Computed values

Calculations on a neutral Sr vacancy (site 2 of 2) in I₆InSr₂Tl (R3) (calculated in a cell of 30 atoms) with DD-RSH-CAM yield a calculated widest gap near the Fermi level of 2.303 eV.

With r2SCAN, we obtain for the NiPdTe(010) surface (Pnma) (slab thickness = 7.5 Å) a mean distance to the nearest neighbour of 2.517 Å, a distance between the film's outermost nuclei of 6.416 Å and a shortest distance between two atoms of 2.451 Å.

With HSE06+D3, we obtain for an isolated sheet of C₂N₂H₅Cl (Cmc2₁) (2-layer-thick film) (remark: doubtful) an electron affinity of 2.6 eV.

Calculations on the B₄Mn₃(100) surface (Immm) (slab thickness = 4.4 Å) with HSE06 yield a net moment of 1.5 μB/atom.

Calculations on the Pd₄Te(100) surface (Fdd2) (slab thickness = 9.6 Å) with r2SCAN yield a density of states within about 0.2 eV of the Fermi level of 0.709 states/eV per atom.

With PBEsol, we obtain for HfRb₄Te₄ (I4̄2m) a mean electron mass of 0.86 m_e.

With PBEsol, we obtain for a Mn substitutional on Ni in Cu₂Ni₃Y (P6/mmm) (substitution level 1/18) a density of states within about 0.4 eV of the Fermi level of 0.758 states/eV per atom, a spin polarisation near the Fermi level of -5.43 %, a net spin moment of the cell of 3.987 μB and a largest spin moment on one atom of 3.109 μB.

Calculations on Bi₅Se₈ (F4̄3m) with LDA yield an energy of formation of -0.2 eV/atom.

Calculations on a Mn substitutional on Ga in CrGaPt₆ (P4/mmm) (substitution level 1/4) with PBEsol yield a substitution energy of 0.5 eV.

Calculations on a thin film exposing the (100) face of Ag₅InSr (thickness ≈ 7 Å, Au substituted for the outermost Ag) with r2SCAN yield a work function of 4.2 eV.

With r2SCAN, we obtain for As₄Ga₆NSb (Cm) a density of states within about 0.4 eV of the Fermi level of 0.086 states/eV per atom.

Calculations on the Cl₆CsLiTe(112̄0) surface (P312) (slab thickness = 6.6 Å) with r2SCAN yield a mean distance to the nearest neighbour of 2.468 Å, a distance between the film's outermost nuclei of 5.653 Å and a shortest distance between two atoms of 2.177 Å.

With SevenNet-0 (machine-learned potential), we obtain for the Pd₂Si₂Y(100) surface (I4/mmm) (slab thickness = 10.2 Å) a surface energy of 1.2 J/m2.

With HSEsol, we obtain for Sc substituting for Zr in a sheet of ZrTiSe2Te2 (1 in 12) (remark: doubtful) an ionization energy of 5.1 eV.

Calculations on the In₂Ti₃(0001) surface (R3̄m) (slab thickness = 9.8 Å) with PET-OMat-S (machine-learned potential) yield a surface energy of 1.7 J/m2.

Calculations on the Au₃Ca₂Sr(101) surface (P4/mmm) (slab thickness = 3.4 Å) with MS-B86bl yield a work function of 2.9 eV.

With HSE06, we obtain for the NbPTa₂(010) surface (Cmcm) (slab thickness = 4.8 Å) a calculated band gap of 0.0 eV.

With PBEsol, we obtain for an Ag substitutional on Pd (site 1 of 4) in Pd₇Pt₃ (P1̄) (substitution level 1/21) a density of states within about 0.4 eV of the Fermi level of 1.569 states/eV per atom.

Calculations on a (10-10) film of Sc2Co3Al (about 9 Å thick (on the ordered crystal's own axes), with Ni for the outermost Co) with HSE06 yield a calculated band gap of 0.0 eV.

Calculations on a Lu substitutional on Ti in RhTi₂ (I4/mmm) (substitution level 1/18) with r2SCAN yield a substitution energy of 1.1 eV.

With SOGGA, we obtain for a Ni substitutional on Ta in WC-type tantalum(III) nitride (substitution level 1/18) a density of states within about 0.4 eV of the Fermi level of 0.157 states/eV per atom.

Calculations on the (001) surface of CoCu8 (I4/mmm) (3.6 Å film) with HSE06 yield a net moment of 0.2 μB/atom.

With PBEsol, we obtain for Co₃Cu₅Ni₆ (Cm) an energy of formation of 0.1 eV/atom.

Calculations on a Ge substitutional on Nb in scandium orthoniobate (ScNbO₄) (Pnc2) (substitution level 1/8) with LDA (remark: doubtful: it includes the strain energy of another functional's geometry) yield a substitution energy of 6.5 eV.